| Formula | Symmetry | Method | Result |
|---|---|---|---|
| PS₂ | C2 | r2SCAN+rVV10 | electron effective mass m* (in-plane) 0.79 m₀; electron DOS mass m_de 0.93 m₀; conduction band effective density of states N_c at 300 K 2.3e+19 per cm³; energy distance from the lowest conduction band to the next 0.04 eV; m_h 1.2 m₀; effective mass of holes within the layers 0.88 m₀ |
| PbTl₂GeCl₆ | C2/m | r2SCAN shifted to the HSE06 gap with spin–orbit coupling | long-wavelength limit of the optical refractive index n_∞ 2.20; electronic contribution to the dielectric constant 4.85; n(589 nm) 2.44; zero-frequency electronic birefringence Δn(0) 0.058; birefringence value (Δn) at λ = 589 nm 0.097; direct absorption edge (α = 1 μm⁻¹) 2.07 eV |